First-principles data

compound; case; functional; remark; result
missing O atom with F added, near the boundary of amorphous ZrO2 on amorphous Al2O3; 0.9 Å deep in a-Al2O3, measured from interface 1; HSE06; "one site in one model; the glass itself may hold the carrier; this method missed its lab check"; thermodynamic charge-state transition energy (+1/0) measured from the valence band top of amorphous ZrO2 4.70 eV
near-interfacial V_O in an amorphous ZrO2/SiO2 bilayer, both layers amorphous; 3.0 Å from interface 2 in a-ZrO2, coordinated by 4 Zr; r2SCAN; "one site in one model; one charge is only metastable; the glass itself may hold the carrier; a lower structure may be missing; the same calculation in HSE06 missed its lab check"; thermodynamic charge-state transition energy (+2/+1) measured from the valence band top of amorphous ZrO2 4.29 eV